Calculated properties

Q: What does DFT (PBEsol) give for Zn on the In site (Zn<sub>In</sub>) in In<sub>2</sub>MnTi<sub>6</sub> (No. 189) (substitution level 1/6)?
A: The substitution energy is 0.47 eV.

Task: estimate the PET-OMat-S (machine-learned potential) result for Ba3SrV2O8 (Amm2).
Answer: transverse elastic wave velocity in the polycrystal 3.019 km/s and θ<sub>D</sub> from the mean sound velocity 402.1 K

Task: estimate the DFT (PBEsol) result for the (1 0 0) surface of AsTe<sub>3</sub>Y<sub>4</sub> (No. 139) (9.0 Å thin film).
Answer: workfunction 3.00 eV

Task: estimate the DFT (PBEsol) result for the (010) surface of Mg2Zn3SSe4 (Imm2) (8.1 Å film).
Answer: ionization potential (IP) 5.89 eV